Relaxed structures from a DFT study of Re on Al's site in Al2SbAs (P-4m2)

They can include metastable forms and reference structures, such as a clean host or a free molecule. Learned potentials proposed many of the starting structures, and made any amorphous part.

A periodic cell (Al23As12ReSb12), relaxed in DD-RSH-CAM with forces of up to 0.13 eV/Å left:
48
Lattice="-4.1789 -8.3578 -5.9181 4.1789 -8.3578 5.9181 -8.3578 4.1789 5.9181" pbc="T T T"
As -6.235 -6.253 -2.987
As -2.12 -6.258 -2.972
As -2.077 -10.447 -2.941
Al -2.078 -12.533 -1.577
Al -6.265 -8.351 -1.613
Al -2.101 -8.355 -1.597
Al -6.266 -4.159 -1.608
Al -2.1 -4.156 -1.595
Sb -4.18 -12.517 0.005
Sb -0.01 -8.36 0.005
Sb -8.349 -8.342 -0.001
Sb -4.189 -8.347 0.004
Sb -8.351 -4.166 0.001
Sb -4.186 -4.159 0.005
Sb -0.006 -4.148 0.004
Sb 0.014 -16.622 0.07
Sb 0.009 -12.6 0.067
Al -0.002 -10.453 1.621
Al -4.186 -10.429 1.6
Al -8.358 -6.255 1.595
Al -4.181 -6.255 1.593
Al 0.004 -6.253 1.596
Al -8.356 -2.073 1.59
Al -4.185 -2.075 1.598
Al 0.006 -2.057 1.621
Re 0.004 -14.609 1.66
As -6.275 -10.427 2.966
As -2.098 -10.425 2.968
As 2.095 -10.422 2.976
As -6.273 -6.263 2.965
As -2.087 -6.252 2.958
As 2.091 -6.254 2.972
As -6.272 -2.076 2.969
As -2.095 -2.085 2.962
Al -6.27 -12.509 4.328
Al -6.27 -8.349 4.333
Al -2.092 -8.337 4.322
Al 2.102 -8.335 4.341
Al -6.275 -4.169 4.323
Al -2.093 -4.167 4.323
Al -6.269 0.018 4.325
Sb -4.175 -8.332 5.927
Sb -0.001 -8.344 5.922
Sb -4.183 -4.165 5.923
Al -4.184 -6.246 7.522
Al -0.012 -6.25 7.509
Al -4.184 -2.073 7.513
As -2.093 -6.244 8.89

A periodic cell (Al23As12ReSb12, charge -1, net moment 1 μB), relaxed in DD-RSH-CAM with forces of up to 0.13 eV/Å left:
48
Lattice="-4.1789 -8.3578 -5.9181 4.1789 -8.3578 5.9181 -8.3578 4.1789 5.9181" pbc="T T T"
As -6.341 -6.254 -3.032
Al -2.049 -12.529 -1.555
Al -6.284 -8.326 -1.642
Al -2.069 -8.329 -1.624
Al -6.295 -4.185 -1.639
Al -2.076 -4.186 -1.624
Sb -4.182 -12.524 0.001
Sb -0.001 -8.368 0.012
Sb -8.339 -8.346 0.012
Sb -4.186 -8.335 -0.034
Sb -8.351 -4.155 0.004
Sb -4.184 -4.173 -0.036
Sb -0.005 -4.143 0.013
Sb -0.001 -16.551 0.104
Sb 0.002 -12.667 0.103
Al -0.012 -10.486 1.595
Al -4.201 -10.418 1.578
Al -4.184 -6.253 1.575
Al 0.009 -6.254 1.592
Al -8.353 -6.247 1.599
Al -8.282 -2.073 1.602
Al -4.145 -2.085 1.57
Al 0.031 -2.023 1.591
Re 0.006 -14.608 1.779
As -2.091 -6.251 2.95
As -10.367 -2.081 2.91
As -2.069 -2.082 2.948
As -6.275 -10.422 2.972
As -2.113 -10.428 2.952
As 2.068 -10.426 2.983
As -10.427 -6.266 2.983
As -6.262 -6.264 2.969
As 2.079 -6.258 2.988
As -6.204 -2.075 2.969
Al -2.097 -8.344 4.314
Al -6.264 -4.166 4.324
Al -2.09 -4.159 4.315
Al -6.263 0.017 4.336
Al -6.309 -12.501 4.363
Al -6.302 -8.348 4.363
Al 2.123 -8.343 4.366
Sb -4.175 -8.339 5.927
Sb -0.008 -8.335 5.917
Sb -4.177 -4.165 5.931
Al -4.218 -6.254 7.53
Al -0.091 -6.25 7.522
Al -4.193 -2.075 7.532
As -2.151 -6.241 8.912

A periodic cell (Al23As12ReSb12, charge +4), relaxed in DD-RSH-CAM:
48
Lattice="-4.1789 -8.3578 -5.9181 4.1789 -8.3578 5.9181 -8.3578 4.1789 5.9181" pbc="T T T"
As -6.204 -6.276 -3.027
Al -2.14 -12.549 -1.616
Al -6.244 -8.436 -1.588
Al -2.107 -8.392 -1.593
Al -6.223 -4.12 -1.601
Al -2.109 -4.128 -1.595
Sb -4.175 -12.516 0.019
Sb -4.178 -8.35 -0.004
Sb -8.339 -4.224 -0.037
Sb -4.175 -4.2 0.014
Sb 0.009 -16.603 0.056
Sb -0.003 -12.661 0.12
Al -4.163 -10.42 1.608
Al -8.361 -6.297 1.605
Al -4.187 -6.284 1.623
Al -0.021 -6.269 1.59
Al -8.266 -2.095 1.554
Al -4.19 -2.116 1.618
Re 0.016 -14.664 1.68
Al -0.005 -10.408 1.654
Al -0.004 -2.137 1.67
As -6.274 -10.42 2.93
As -10.448 -2.063 2.878
As -2.091 -10.435 2.962
As -10.428 -6.279 2.964
As -6.296 -6.276 2.958
As -2.09 -6.293 2.952
As -6.263 -2.09 2.974
As -2.101 -2.12 2.955
Al -6.215 -12.495 4.265
Al -6.255 -8.361 4.287
Al -2.081 -8.355 4.32
Al 2.021 -8.328 4.286
Al -6.286 -4.194 4.303
Al -2.071 -4.224 4.307
Al -6.297 0.003 4.307
Sb -0.006 -8.384 5.944
Sb -4.196 -8.327 5.899
Sb -8.358 -4.181 5.891
Sb -4.178 -4.167 5.86
Sb -8.364 0.023 5.905
Sb -4.184 0.011 5.85
Al -0.076 -6.269 7.503
Al -4.188 -6.234 7.518
Al -4.174 -2.098 7.502
As -2.121 -6.252 8.894
As -6.251 -6.237 8.881
As -6.252 -2.065 8.858

A periodic cell (Al23As12ReSb12, charge -2, net moment 2 μB), relaxed in DD-RSH-CAM with forces of up to 0.14 eV/Å left:
48
Lattice="-4.1789 -8.3578 -5.9181 4.1789 -8.3578 5.9181 -8.3578 4.1789 5.9181" pbc="T T T"
As -2.086 -10.422 -2.952
As -6.301 -6.273 -2.982
Al -2.032 -12.534 -1.615
Al -6.269 -8.331 -1.617
Al -2.076 -8.321 -1.624
Al -6.293 -4.207 -1.616
Al -2.085 -4.21 -1.622
Sb -0.022 -16.548 0.039
Sb 0 -12.711 0.033
Sb -4.141 -12.553 -0.011
Sb -8.353 -8.351 0.014
Sb 0 -8.395 0.013
Sb -4.171 -8.348 -0.01
Sb -8.382 -4.157 -0.007
Sb -4.178 -4.176 -0.018
Sb -0.007 -4.145 0.018
Al -0.013 -10.547 1.558
Al -4.185 -10.45 1.575
Al -4.175 -6.256 1.583
Al 0.009 -6.27 1.573
Al -8.364 -6.242 1.594
Al -8.339 -2.089 1.616
Al -4.144 -2.088 1.584
Al 0.02 -1.995 1.566
Re -0.005 -14.626 1.739
As -2.097 -10.459 2.95
As -6.27 -10.446 2.95
As -10.422 -2.087 2.937
As 2.061 -10.479 2.951
As -6.262 -6.252 2.953
As -2.079 -6.267 2.955
As 2.078 -6.282 2.959
As -6.225 -2.083 2.955
As -2.062 -2.084 2.96
Al -6.327 -12.536 4.326
Al -6.311 -8.357 4.319
Al -2.085 -8.37 4.315
Al 2.126 -8.385 4.308
Al -6.265 -4.169 4.318
Al -2.065 -4.173 4.321
Al -6.271 0.003 4.327
Sb -4.188 -8.373 5.9
Sb 0.02 -8.351 5.903
Sb -4.169 -4.181 5.921
Al -4.215 -6.289 7.509
Al -0.034 -6.276 7.531
Al -4.192 -2.085 7.52
As -2.136 -6.278 8.875

A periodic cell (Al23As12ReSb12, charge +4, net moment 2 μB), relaxed in DD-RSH-CAM:
48
Lattice="-4.1789 -8.3578 -5.9181 4.1789 -8.3578 5.9181 -8.3578 4.1789 5.9181" pbc="T T T"
Sb -4.166 -8.289 -5.854
As -6.267 -6.27 -2.996
Al -2.098 -12.567 -1.611
Al -6.251 -8.416 -1.63
Al -2.085 -8.407 -1.597
Al -6.25 -4.141 -1.621
Al -2.087 -4.128 -1.596
Sb -0.008 -8.38 -0.009
Sb -4.186 -8.348 -0.036
Sb -8.354 -4.223 -0.046
Sb -4.184 -4.201 -0.026
Sb 0.01 -12.595 0.066
Al -4.173 -10.434 1.637
Al -8.359 -6.301 1.627
Al 0 -6.266 1.572
Al -8.302 -2.091 1.564
Al -4.189 -2.108 1.642
Al 0.011 -2.1 1.641
Re 0.013 -14.622 1.686
Al 0.004 -10.435 1.652
Al -4.182 -6.285 1.667
As -6.277 -10.437 2.942
As -2.07 -6.273 2.944
As -10.425 -2.095 2.939
As -2.088 -2.116 2.941
As -2.093 -10.431 2.961
As 2.102 -10.411 2.976
As -10.429 -6.295 2.969
As -6.29 -6.29 2.971
As -6.276 -2.104 2.968
Al -6.254 -12.501 4.291
Al -6.254 -8.381 4.309
Al -2.085 -8.343 4.3
Al 2.076 -8.313 4.308
Al -6.301 -4.195 4.313
Al -2.087 -4.195 4.291
Al -6.301 -0.001 4.299
Sb -4.18 0.001 5.84
Sb -0.003 -8.375 5.903
Sb -4.171 -8.324 5.89
Sb -4.182 -4.167 5.856
Sb -0.002 -4.157 5.891
Sb -8.361 0.023 5.902
Al -0.067 -6.256 7.511
Al -4.191 -6.234 7.543
Al -4.18 -2.089 7.528
As -2.117 -6.25 8.894
As -6.265 -2.08 8.857

A periodic cell (Al23As12ReSb12, net moment 2 μB), relaxed in DD-RSH-CAM with forces of up to 0.10 eV/Å left:
48
Lattice="-4.1789 -8.3578 -5.9181 4.1789 -8.3578 5.9181 -8.3578 4.1789 5.9181" pbc="T T T"
Re -4.171 -6.266 -4.06
As -6.402 -6.276 -3.043
Al -6.278 -4.184 -1.654
Al -2.061 -12.561 -1.562
Al -6.277 -8.368 -1.65
Al -2.079 -8.362 -1.627
Al -2.083 -4.178 -1.625
Sb -8.34 -8.36 -0.011
Sb -4.188 -8.345 -0.044
Sb -8.341 -4.191 -0.017
Sb -4.188 -4.199 -0.041
Sb 0.008 -16.552 0.108
Sb 0.009 -12.695 0.107
Al -0.008 -10.492 1.596
Al -4.197 -10.433 1.563
Al -8.346 -6.275 1.588
Al -4.188 -6.276 1.577
Al 0.004 -6.268 1.582
Al -8.229 -2.092 1.552
Al -4.142 -2.102 1.555
Al 0.035 -2.044 1.594
As -6.276 -10.437 2.948
As -2.112 -10.44 2.934
As -2.091 -6.269 2.935
As -10.302 -2.094 2.901
As -2.069 -2.105 2.931
As 2.072 -10.424 2.982
As -10.417 -6.291 2.976
As -6.27 -6.29 2.969
As 2.087 -6.267 2.966
As -6.193 -2.095 2.957
Al -6.293 -12.496 4.346
Al -6.288 -8.382 4.349
Al -2.1 -8.355 4.295
Al -6.261 -4.187 4.31
Al -2.097 -4.181 4.298
Al -6.263 -0.001 4.318
Al 2.112 -8.331 4.359
Sb -0.018 -8.354 5.905
Sb -4.172 -8.344 5.914
Sb -8.358 -4.202 5.911
Sb -4.178 -4.18 5.915
Sb -0.014 -4.175 5.903
Sb -8.359 0.021 5.915
Al -4.224 -6.26 7.517
Al -0.148 -6.261 7.487
Al -4.189 -2.089 7.504
As -2.172 -6.247 8.916

A periodic cell (Al23As12ReSb12, charge -1, net moment 3 μB), relaxed in DD-RSH-CAM:
48
Lattice="-4.1789 -8.3578 -5.9181 4.1789 -8.3578 5.9181 -8.3578 4.1789 5.9181" pbc="T T T"
Re -4.176 -6.256 -4.12
As -2.08 -10.411 -2.942
As -6.365 -6.259 -2.928
Al -2.055 -12.528 -1.609
Al -6.276 -8.334 -1.592
Al -2.075 -8.325 -1.591
Al -6.291 -4.175 -1.595
Al -2.082 -4.168 -1.586
Sb -0.018 -16.528 0.024
Sb 0.001 -12.702 0.017
Sb -4.157 -12.534 -0.005
Sb 0.005 -8.386 0.027
Sb -8.361 -8.342 0.024
Sb -4.174 -8.33 0
Sb -4.183 -4.164 -0.002
Sb -8.38 -4.145 0.009
Sb 0.003 -4.119 0.033
Al -0.006 -10.541 1.569
Al -4.179 -10.434 1.578
Al 0.001 -6.254 1.579
Al -8.361 -6.235 1.6
Al -4.179 -6.245 1.598
Al -8.316 -2.069 1.612
Al -4.145 -2.071 1.592
Al 0.023 -1.968 1.579
As -6.267 -10.433 2.943
As 2.066 -10.453 2.966
As -2.093 -10.447 2.953
As -2.083 -6.253 2.96
As 2.076 -6.262 2.956
As -6.267 -6.247 2.966
As -10.354 -2.067 3
As -6.221 -2.068 2.965
As -2.062 -2.066 2.963
Al -6.308 -12.508 4.325
Al -6.294 -8.354 4.318
Al -2.088 -8.355 4.314
Al 2.106 -8.35 4.314
Al -6.269 -4.158 4.325
Al -2.073 -4.157 4.319
Al -6.272 0.019 4.334
Sb -4.184 -8.351 5.909
Sb 0.005 -8.338 5.914
Sb -4.171 -4.169 5.92
Al -4.216 -6.266 7.514
Al -0.058 -6.257 7.527
Al -4.194 -2.078 7.518
As -2.142 -6.255 8.888

A periodic cell (Al23As12ReSb12, charge +1, net moment 3 μB), relaxed in DD-RSH-CAM with forces of up to 0.11 eV/Å left:
48
Lattice="-4.1789 -8.3578 -5.9181 4.1789 -8.3578 5.9181 -8.3578 4.1789 5.9181" pbc="T T T"
Re -4.167 -6.262 -4.096
As -6.405 -6.275 -3.057
Al -2.103 -12.568 -1.575
Al -6.273 -8.373 -1.64
Al -2.085 -8.369 -1.613
Al -6.271 -4.181 -1.646
Al -2.088 -4.172 -1.612
Sb -8.34 -8.356 -0.014
Sb -4.188 -8.346 -0.038
Sb -8.332 -4.201 -0.009
Sb -4.188 -4.202 -0.034
Sb 0.007 -16.606 0.071
Sb 0.01 -12.636 0.066
Al -8.208 -2.094 1.543
Al -0.011 -10.466 1.65
Al -4.196 -10.432 1.561
Al -8.342 -6.286 1.591
Al -4.186 -6.279 1.579
Al -0.003 -6.269 1.589
Al -4.153 -2.107 1.558
Al 0.026 -2.069 1.645
As -6.275 -10.436 2.944
As -2.122 -10.441 2.945
As -2.092 -6.27 2.935
As -10.294 -2.095 2.891
As -2.083 -2.102 2.939
As 2.084 -10.424 2.99
As -10.411 -6.29 2.981
As -6.269 -6.291 2.967
As -6.197 -2.099 2.969
Al -6.251 -12.492 4.329
Al -6.246 -8.382 4.33
Al -2.101 -8.349 4.296
Al 2.07 -8.321 4.345
Al -6.256 -4.194 4.312
Al -2.104 -4.186 4.297
Al -6.258 -0.001 4.317
Sb -0.028 -8.359 5.914
Sb -4.163 -8.34 5.924
Sb -8.355 -4.209 5.91
Sb -4.178 -4.178 5.915
Sb -0.028 -4.172 5.907
Sb -8.355 0.027 5.911
Al -4.216 -6.25 7.514
Al -0.164 -6.259 7.475
Al -4.184 -2.087 7.496
As -2.171 -6.246 8.921
As -6.267 -2.087 8.873

A periodic cell (Al23As12ReSb12, charge +1, net moment 3 μB), relaxed in HSE06 with forces of up to 0.14 eV/Å left:
48
Lattice="-4.1789 -8.3578 -5.9181 4.1789 -8.3578 5.9181 -8.3578 4.1789 5.9181" pbc="T T T"
Re -4.166 -6.261 -4.131
As -6.384 -6.276 -3.055
Al -2.112 -12.571 -1.57
Al -6.284 -8.376 -1.629
Al -2.073 -8.375 -1.603
Al -6.276 -4.18 -1.638
Al -2.077 -4.167 -1.603
Sb -4.187 -8.343 -0.049
Sb -8.336 -4.196 -0.003
Sb -4.185 -4.207 -0.04
Sb 0.006 -16.609 0.072
Sb 0.009 -12.631 0.067
Al -8.22 -2.092 1.548
Al -0.011 -10.458 1.647
Al -4.197 -10.43 1.552
Al -8.338 -6.283 1.587
Al -4.191 -6.282 1.574
Al -0.004 -6.269 1.587
Al -4.155 -2.108 1.551
Al 0.028 -2.078 1.641
As -6.272 -10.437 2.944
As -2.126 -10.443 2.944
As -2.098 -6.266 2.934
As -10.315 -2.096 2.898
As -2.085 -2.101 2.936
As 2.086 -10.421 2.99
As -10.408 -6.294 2.98
As -6.27 -6.289 2.975
As -6.2 -2.098 2.965
Al -6.246 -12.493 4.333
Al -6.238 -8.385 4.337
Al -2.1 -8.348 4.295
Al -6.255 -4.19 4.319
Al -2.105 -4.183 4.301
Al -6.262 -0.002 4.32
Al 2.061 -8.317 4.35
Sb -0.035 -8.357 5.917
Sb -4.157 -8.344 5.925
Sb -8.345 -4.206 5.913
Sb -4.178 -4.182 5.914
Sb -0.032 -4.172 5.909
Sb -8.348 0.022 5.915
Sb -4.175 0.004 5.906
Al -4.214 -6.254 7.509
Al -0.153 -6.258 7.477
Al -4.18 -2.089 7.487
As -2.166 -6.246 8.918
As -6.264 -2.086 8.868
